Calculated properties

Formula & Space group & Method & Result \\
\hline
Tl₄MnPu₃O₁₂ & Im3̄m & r2SCAN+U & formation energy relative to the convex hull 225 meV atom⁻¹; theoretical density 9.70 g/cc \\
Hf₄SnGeN₂ & P6̄m2 & r2SCAN & absorption cross section per particle volume (C_abs/V) for a small sphere immersed in water, 400 to 700 nm 14 μm²/μm³; absorption cross section per particle volume (C_abs/V) for a small sphere immersed in water, 700 to 1350 nm 5.5 μm²/μm³ \\